Computed values

With transition-state theory on optB88-vdW//r2SCAN+rVV10, we obtain for the reaction O-H* + HfCl4 → O-HfCl3* + HCl at a full inhibitor layer of imidazole (bound by imidazole + OH* → C3H3N2* + H2O; 3.3 per nm²) on amorphous HfO₂ with 6.7 OH per 100 Å² of surface (1.19 nm² cell, gas at 10 Pa) (remark: not checked against measurements; an unconfirmed saddle; one patch of a glass that a learned potential made; the separated products may be too high; with estimated vibrations) a log10 of net reaction events per site per second at 150 °C, disregarding competing reactions of -2.1, a log10 of net reaction events per site per second at 250 °C, disregarding competing reactions of 0.8 and a log10 of net reaction events per site per second at 350 °C, disregarding competing reactions of 2.7.